DFT results

Calculations on Y2ZnSn in P21/m with DFT-r2SCAN yield a states at the Fermi level per eV per atom of its element (Y 4d) of 1.04, a states at the Fermi level per eV per atom of its element (Zn 3d) of 0.012, a states at the Fermi level per eV per atom of its element (Sn 5s) of 0.011 and a states at the Fermi level per eV per atom of its element (Sn 5p) of 0.17.

Calculations on CsLiCeBr6 in P-31c with r²SCAN+rVV10 yield an electrons per atom (filled shells, Cs 5p) of 6.0, a band centre from the valence band top (filled shells, Cs 5p) of -6.30 eV, an electrons per atom (filled shells, Ce 5d) of 2.0, an electrons per atom (filled shells, Ce 4f) of 1.0, a band centre from the valence band top (filled shells, Ce 4f) of -0.54 eV and an electrons per atom (filled shells, Br 4p) of 5.4.

Calculations on Hf4Pd3Pt in Pm with DFT-r2SCAN yield a states at the Fermi level per eV per atom of its element (Hf 5d) of 0.87, a states at the Fermi level per eV per atom of its element (Pd 4d) of 0.12 and a states at the Fermi level per eV per atom of its element (Pt 5d) of 0.11.

Calculations on Co4PtAl5 in P4/mmm with DFT-r2SCAN yield an elastic constant (C11) of 289 GPa, an elastic constant (C12) of 128 GPa, an elastic constant (C13) of 137 GPa, an elastic constant (C33) of 278 GPa, an elastic constant (C44) of 139 GPa and an elastic constant (C66) of 138 GPa.

With DFT-HSE06, we obtain for CuPtS2 in Pmna a theoretical band gap with spin-orbit coupling of 0.00 eV.

With r²SCAN+rVV10, we obtain for Ag2(SO4)F in C2 a bulk modulus of 66 GPa.

With r²SCAN+rVV10, we obtain for Cu2Pt(NH3)2(CN)6 in P-3m1 an energy above hull of 263 meV/atom, a cohesive energy of 4.83 eV/atom, a density of 2.88 g/cm³ and a formation energy with spin-orbit coupling of 0.086 eV/atom.

With r²SCAN+rVV10 shifted to the HSE06 gap, we obtain for K3Ce2USe6 in C2/m a refractive index at long wavelengths of 2.36, an electronic permittivity of 5.58, a refractive index at 589 nm of 2.17, a birefringence at long wavelengths of 0.266, a birefringence at 589 nm of 0.065 and an onset of direct absorption at 1 per μm of 1.25 eV.